First-principles data

The (20-1) face of Sr2ScIrO6 (C2/m, No. 12) (top layer 2 O, then Sr) was studied in r2SCAN, where its vacuum work function equals 4.49 eV.
Within r2SCAN with HSE06 band edges, N vacancy in SrMgP3O2N5 (P21/c) (site 4e at 0.32 0.02 0.7, in the growth that favours it most) (remark: further charges may be stable) is found to have a midgap formation energy of 2.31 eV.
Within HSE06, the (20-1) face of lithium cerium tetraphosphate (C2/c, No. 15) (top layer O, then O and P, from the bulk band edges) is found to have a VBM depth below vacuum of 8.13 eV.
Within r2SCAN+rVV10 with HSE06 band edges, Mg(Al) in AgAlSiSe4 (I-4, No. 82) (growth conditions most conducive to defect formation) is found to have a midgap formation energy of -0.04 eV.
Diffusion of interstitial Br in carbon (diamond-cubic, q=-1) was studied in CCSD(T) embedded in RPA+ (remark: r2SCAN's barrier changed by +0.36 eV from the smaller supercell to the larger, so it may not be converged in the cell's size; r2SCAN's value in the smaller cell, where this and the later corrections are taken, differs from the larger cell's by 0.38 eV; HSE06's own value at that k-point differs by 0.67 eV from that with the cell's usual sampling, so the defect's levels disperse or its state differs; not checked against measurements), where its E_mig for diffusion in three dimensions equals 5.74 eV.
The (0001) face of MgHf2Rh4Zn (R-3m, No. 166) (top layer half a plane of Mg, then Rh) was studied in r2SCAN, where its surface relaxation Δz of the outer Mg atoms (relative to the slab center, outward positive) equals 0.06 Å.
Within r2SCAN with HSE06 band edges, Mo(i) in monoclinic hafnium dioxide (P21/c, No. 14) (remark: further charges may be stable) is found to have a no. of unpaired e⁻ (charge +6) of 0.00, a no. of unpaired e⁻ (charge +5) of 1, a no. of unpaired e⁻ (charge +3) of 1, a no. of unpaired e⁻ (charge +2) of 2, a no. of unpaired e⁻ (charge +1) of 1 and a no. of unpaired e⁻ (charge 0) of 0.00.
Zr(Ho) in holmium aluminium borate (R32, No. 155) was studied in HSE06 (remark: 4f levels left out), where its (3−/2−) level relative to the valence band maximum equals 7.35 eV and its (3−/2−) level's depth below the conduction band minimum equals 0.18 eV.